Simulation summary

At the PET-OMat-S+D3(BJ) (machine-learned potential) level, HgCd2SSe2 [P1] shows a GH of 14.21 GPa, a Young's modulus (Voigt–Reuss–Hill average) of 39.04 GPa, an isotropic Poisson ratio (VRH) of 0.374, a longitudinal sound velocity vl (polycrystalline) of 3.392 km s⁻¹, a vt (polycrystal) of 1.521 km s⁻¹ and a Debye temperature ΘD from the average sound velocity of 168.8 K. At the r2SCAN level, CuGa2PSe2 [I-4m2] shows a GH of 38.29 GPa, a Young's modulus (Voigt–Reuss–Hill average) of 98.28 GPa, a stiffness matrix element C11 of 136.6 GPa, a stiffness matrix element C12 of 32.13 GPa, a stiffness matrix element C13 of 58.34 GPa and a stiffness matrix element C33 of 109.2 GPa. According to PET-MAD-S 1.6 (machine-learned potential), Ba3SrCa4Sn4 [Pm] has a GH of 17.63 GPa, a Young's modulus (Voigt–Reuss–Hill average) of 44.25 GPa, a highest Gamma-point phonon wavenumber of the calculated cell of 177.3 cm⁻¹, a mixing energy relative to BaCaSn and SrCaSn in the Pnma structure of 2.292 meV per atom, an isotropic Poisson ratio (VRH) of 0.255 and a longitudinal sound velocity vl (polycrystalline) of 3.567 km s⁻¹. At the PET-OMat-S (machine-learned potential) level, Ta2W3Mo2 [C2/m] shows a GH of 98.35 GPa, a Young's modulus (Voigt–Reuss–Hill average) of 261.2 GPa and an isotropic Poisson ratio (VRH) of 0.328. According to PET-OMat-S (machine-learned potential), Sn2Ge5C [Pm] has a GH of 31.90 GPa, a Young's modulus (Voigt–Reuss–Hill average) of 81.05 GPa, an isotropic Poisson ratio (VRH) of 0.270, a calculated Vickers hardness (empirical relation) of 4.817 GPa, a longitudinal sound velocity vl (polycrystalline) of 4.319 km s⁻¹ and a vt (polycrystal) of 2.423 km s⁻¹. At the GAM level, Ga2Al2PSb3 [Pmm2] shows a GH of 33.42 GPa, a Young's modulus (Voigt–Reuss–Hill average) of 81.44 GPa, a highest Gamma-point phonon wavenumber of the calculated cell of 385.2 cm⁻¹, an isotropic Poisson ratio (VRH) of 0.218, a calculated Vickers hardness (empirical relation) of 5.047 GPa and a longitudinal sound velocity vl (polycrystalline) of 4.623 km s⁻¹. At the HSE06 level, Ba3SrCu2As2O2 [Pm] shows a GH of 30.19 GPa, a Young's modulus (Voigt–Reuss–Hill average) of 75.90 GPa, a mixing energy relative to Ba2CuAsO and Sr2CuAsO in the P21/m structure of 15.26 meV per atom, an isotropic Poisson ratio (VRH) of 0.257, a longitudinal sound velocity vl (polycrystalline) of 4.051 km s⁻¹ and a vt (polycrystal) of 2.316 km s⁻¹. At the MACE-MPA-0 (machine-learned potential) level, In3AlGa2Sb6 [P31m] shows a GH of 21.40 GPa, a Young's modulus (Voigt–Reuss–Hill average) of 55.32 GPa, a highest Gamma-point phonon wavenumber of the calculated cell of 281.3 cm⁻¹, a mixing energy relative to InGaSb2 and InAlSb2 in the P3m1 structure of -2.083 meV per atom, an isotropic Poisson ratio (VRH) of 0.293 and a calculated Vickers hardness (empirical relation) of 3.231 GPa. At the MEAM (force field) level, TiV5 [Cmmm] shows a GH of 76.80 GPa, a Young's modulus (Voigt–Reuss–Hill average) of 196.5 GPa, an isotropic Poisson ratio (VRH) of 0.279, a longitudinal sound velocity vl (polycrystalline) of 6.571 km s⁻¹, a vt (polycrystal) of 3.637 km s⁻¹ and a Debye temperature ΘD from the average sound velocity of 495.6 K. According to PET-OMAD-S (machine-learned potential), V3W2Mo3 [Immm] has a GH of 77.14 GPa, a Young's modulus (Voigt–Reuss–Hill average) of 208.7 GPa, an isotropic Poisson ratio (VRH) of 0.352, a longitudinal sound velocity vl (polycrystalline) of 5.410 km s⁻¹, a vt (polycrystal) of 2.583 km s⁻¹ and a Debye temperature ΘD from the average sound velocity of 354.6 K. At the PET-OMat-S (machine-learned potential) level, La5GdPtMg2 [Amm2] shows a GH of 15.35 GPa, a Young's modulus (Voigt–Reuss–Hill average) of 39.11 GPa, a highest Gamma-point phonon wavenumber of the calculated cell of 187.9 cm⁻¹, an isotropic Poisson ratio (VRH) of 0.274, a longitudinal sound velocity vl (polycrystalline) of 2.790 km s⁻¹ and a vt (polycrystal) of 1.558 km s⁻¹. At the PET-OMat-S (machine-learned potential) level, V2Nb2C3Si [P3m1] shows a GH of 141.4 GPa, a Young's modulus (Voigt–Reuss–Hill average) of 351.9 GPa, a stiffness matrix element C11 of 397.9 GPa, a stiffness matrix element C12 of 130.4 GPa, a stiffness matrix element C13 of 154.1 GPa and a stiffness matrix element C33 of 388.6 GPa.